DFT results

crystal  space group  case  method  remark  result
VRh  P4/mmm  -  LDA  doubtful: it includes the strain energy of another functional's geometry  heat of formation -0.4 eV atom⁻¹
NbCrB3  Amm2  1 + 1 superlattice  optPBE-vdW  -  net magnetization 0.1 Bohr magnetons per atom
HfVSe2S2  P-3m1  2 + 2 superlattice  rVV10  -  cell volume per atom 22 Å³ per atom
Ga2AlInPAs3  Pmm2  2 + 2 superlattice  HSE06  -  cell volume per atom 23 Å³ per atom